{"formula": "TiSTe", "sg": "P-3m1, trigonal", "case": "(0001) in-plane biaxial strain of -4.5%", "xc": "LDA", "lowest optical phonon at the zone centre (negative if imaginary) [cm⁻¹]": 46.61}
{"formula": "Ca2Rh3Zn", "sg": "R-3m", "xc": "PET-MAD-S 1.6 (machine-learned potential)", "shear modulus (Hill average) [GPa]": 48.31, "Young's modulus (Hill average) [GPa]": 127.6, "elastic constant C11 [GPa]": 194.0, "elastic constant C12 [GPa]": 88.94, "elastic constant C13 [GPa]": 74.23, "elastic constant C33 [GPa]": 205.2}
{"formula": "Sr2Se3", "sg": "I41md, tetragonal", "xc": "HISS+SOC", "mean electron effective mass [m_e]": 0.39}
{"formula": "CdAlZn4Ti6", "sg": "C2/m, monoclinic", "xc": "optPBE-vdW", "remark": "doubtful", "net magnetic moment [μB/atom]": 0.16}
{"formula": "CaGeI4", "sg": "C2/m, monoclinic", "xc": "RS-DDH", "computed band gap [eV]": 3.44}
{"formula": "Ba2P", "sg": "I4/mmm, tetragonal", "xc": "PBEsol", "lowest optical phonon at the zone centre (negative if imaginary) [cm⁻¹]": 18.45}
{"formula": "FeMn3", "sg": "Pm-3m, cubic", "xc": "MEAM (force field)", "volume [Å³/atom]": 12.3}
{"formula": "InZnY2", "sg": "P4/mmm, tetragonal", "case": "[001] axis strained by +2.4%, remaining dimensions unchanged", "xc": "HISS", "density of states within about 0.2 eV of the Fermi level [states/eV per atom]": 0.518, "mean Fermi velocity [10⁵ m/s]": 4.994, "energy relative to the unstrained cell [meV/atom]": 4.458, "uniaxial stress, positive in tension [GPa]": 2.270}
{"formula": "Ag2CsFrTe2", "sg": "P-3m1, trigonal", "xc": "PET-MAD-S 1.6 (machine-learned potential)", "bulk modulus [GPa]": 24}
{"formula": "ordered GaP0.6Sb0.4", "sg": "R3m, rhombohedral", "case": "+1.6% [11-20] uniaxial strain", "xc": "HISS", "volume [Å³/atom]": 23.4}
{"formula": "Mo6Ta", "sg": "R-3m, rhombohedral", "case": "(0001) in-plane biaxial strain of +2%", "xc": "PBEsol", "volume [Å³/atom]": 15.9}
{"formula": "GaCo4Ti", "sg": "F-43m, cubic", "case": "lattice parameters set to LuCo4Ga values", "xc": "PBEsol", "remark": "doubtful", "net magnetic moment [μB/atom]": 0.62}
{"formula": "CaV2O6 (calcium metavanadate)", "sg": "C2/m, monoclinic", "case": "[001] axis strained by +1%, remaining dimensions unchanged", "xc": "TPSSh", "computed smallest direct gap [eV]": 3.918}
{"formula": "Rh4SrP3", "sg": "P4/mmm, tetragonal", "xc": "r2SCAN", "formation energy [eV/atom]": -0.99}
{"formula": "InLaTe2", "sg": "R3m, rhombohedral", "case": "[11-20] axis strained by +2%, remaining dimensions unchanged", "xc": "r2SCAN", "energy relative to the unstrained cell [meV/atom]": 2.045, "uniaxial stress, positive in tension [GPa]": 0.840}
{"formula": "InGaAl4P2Bi4", "sg": "Cm, monoclinic", "xc": "HISS+SOC", "computed band gap [eV]": 0.31}
{"formula": "HfCuLiBr6", "sg": "R3, rhombohedral", "xc": "SevenNet-0 (machine-learned potential)", "volume [Å³/atom]": 31.6}
{"formula": "PbCdPAs", "sg": "R3m, rhombohedral", "xc": "r2SCAN+SOC", "density of states within about 0.2 eV of the Fermi level [states/eV per atom]": 0.120}
{"formula": "PbWO3", "sg": "Pm-3m", "xc": "r2SCAN+rVV10", "volume [Å³/atom]": 12.7}
{"formula": "trigonal potassium hexahydridosilicate", "xc": "r2SCAN+D3(BJ)", "volume [Å³/atom]": 11.8}
{"formula": "Pt4Ti4SiGe3", "sg": "P-43m, cubic", "xc": "PET-OMAD-S (machine-learned potential)", "volume [Å³/atom]": 17.1}
{"formula": "Cu8Ru", "sg": "I4/mmm, tetragonal", "xc": "MACE-MPA-0 (machine-learned potential)", "formation energy [eV/atom]": 0.12}
{"formula": "Au2SrBaP2", "sg": "P-3m1, trigonal", "xc": "r2SCAN", "formation energy [eV/atom]": -1.05}
{"formula": "ordered Sr0.5Ca1.5P", "sg": "R-3m, rhombohedral", "xc": "rev-vdW-DF2", "volume [Å³/atom]": 35.9}